DFT results

Experimentally, SnV3 (Pm-3n) has a formation enthalpy of -66.9 kJ/mol (cubic, 298 K). RPBE predicts that A15 SnV3 has an E_f of -0.05 eV atom⁻¹.
When STl (I4/mcm) is measured, the formation enthalpy is -52.72 kJ/mol (298 K). B3LYP predicts that TlSe-type STl has an E_f of -0.29 eV atom⁻¹.